{"compound": "K2YBiSe3S", "space_group": "Pm", "method": "r²SCAN", "average distance d_avg from S to the 6 nearest atoms [Å]": 3.056, "average distance d_avg from Se to the 6 nearest atoms [Å]": 3.102}
{"compound": "ZnPd2Cu", "space_group": "Fm-3m", "system": "on the lattice of MgPd2Cu", "method": "MACE-MPA-0 (machine-learned potential)", "remark": "without LO-TO splitting", "ω_max(Γ) [cm⁻¹]": 162}
{"compound": "Sr3STe2", "space_group": "I4/mmm", "method": "PBEsol+D3(BJ)", "ΔE_f [eV atom⁻¹]": -1.90}
{"compound": "1T-silicon ditelluride", "system": "+2% uniaxial deformation along [11-20]", "method": "r2SCAN+D3(BJ)", "wavenumber of the lowest-lying optical phonon at the Brillouin zone centre (negative if imaginary) [cm⁻¹]": 80.93}
{"compound": "Rb2CsKAg4S4", "space_group": "C2/m", "method": "TASK", "calculated bandgap [eV]": 1.66}
{"compound": "B2 titanium monoaluminide", "method": "GGA-PBEsol", "volume per atom [Å^3/atom]": 15.7}
{"compound": "HfIn5", "space_group": "Cmmm", "method": "LAK", "remark": "doubtful: it includes the strain energy of another functional's geometry", "ΔE_f [eV atom⁻¹]": 0.05}
{"compound": "HfCoZn", "space_group": "Cmcm", "system": "+1.5% uniaxial deformation along [100]", "method": "HSE", "density of electronic states g(E) within roughly 0.2 eV on either side of the Fermi level [states/eV per atom]": 0.361, "strain energy per atom [meV/atom]": 1.744, "applied uniaxial stress (σ > 0 for tension) [GPa]": 2.284}